Simulation summary

| compound | space group | system | functional | remark | result |
|---|---|---|---|---|---|
| ScBi2S4Br | No. 12 | neutral S(Br), 48-atom cell | HSE | doubtful: two programs disagree under PBEsol | largest on-site spin moment 0.865 μB |
| Ga2BP3 | P3m1 | neutral Ga vacancy (site 4 of 4), 48-atom cell | PBEsol+SOC | - | largest on-site spin moment 0.258 μB; maximum magnitude of the site-projected orbital moment 0.002 μB |
| KNaGdTaO5 | No. 129 | - | vdW-DF2 | - | largest on-site spin moment 6.747 μB |
| K2NaIrCl6 | No. 87 | neutral H(i), 30-atom cell | r²SCAN | doubtful: two programs disagree under PBEsol | largest on-site spin moment 0.602 μB |
| CaMnP2O7 | No. 2 | - | GGA-PBEsol | - | largest on-site spin moment 4.338 μB |
| K2MnCl4Br2 | No. 139 | - | TM | - | largest on-site spin moment 2.888 μB |
| PrSF | No. 129 | - | r²SCAN | - | largest on-site spin moment 1.859 μB |
| Cs2MnZnF6 | No. 225 | In(Zn), 1 in 4 | r2SCAN+rVV10 | - | largest on-site spin moment 4.464 μB |
| NiC2N2Se2 | C2/m | - | HSE | - | largest on-site spin moment 1.530 μB |
| HfZr2SnSe8 | No. 164 | Nb(Hf), 1 in 4 | optB88-vdW | - | largest on-site spin moment 0.723 μB |
| Mg4Ag8Ga4OF27 | No. 6 | - | GGA-PBEsol | - | largest on-site spin moment 0.279 μB |
| Sc8Cu8PO15 | No. 156 | - | r²SCAN | - | largest on-site spin moment 0.216 μB |